Simulation summary

At the rVV10 level, TiZr2S3H3Br3 in Cm, monoclinic shows a lowest zone-centre optic mode frequency (negative when imaginary) of 119.5 cm⁻¹.

According to PET-OMat-S (machine-learned potential), InLa2SrN in P4/mmm, tetragonal has a lowest zone-centre optic mode frequency (negative when imaginary) of 42.38 cm⁻¹.

At the LDA level, 1T-TaS2 in P-3m1 shows a lowest zone-centre optic mode frequency (negative when imaginary) of 232.3 cm⁻¹.

At the r2SCAN level, In2RaH6 in R3m, rhombohedral shows a lowest zone-centre optic mode frequency (negative when imaginary) of -366.8 cm⁻¹, an average electronic part of the relative permittivity of 3.661, a polarization-averaged long-wavelength refractive index of 1.913 and a refractive index difference n_e − n_o of -0.067.